Task: estimate the r²SCAN+rVV10 result for potassium ytterbium diselenide (#166).
Answer: band centre from the Fermi level (filled shells, Se 4p) -1.59 eV

Q: What does r²SCAN+rVV10 give for Ba2In2Bi2P (C2/m)?
A: The band centre from the Fermi level (filled shells, Bi 6s) is -10.71 eV, the electrons per atom (filled shells, Bi 6p) is 3.7, the band centre from the Fermi level (filled shells, Bi 6p) is -2.16 eV, the electrons per atom (filled shells, P 3p) is 4.4 and the band centre from the Fermi level (filled shells, P 3p) is -2.33 eV.